HF adsorbed on bare rutile TiO2(110), coverage 0.87 per nm², reacted: split into F (on Ti) and H (on O), 1 F-H bond opened by ωB97M-V//r²SCAN+rVV10 (remark: not checked against measurements; depends on the slab's thickness) → adsorption energy with surface reaction, referenced to the gas-phase molecule (exothermic negative) -1.75 eV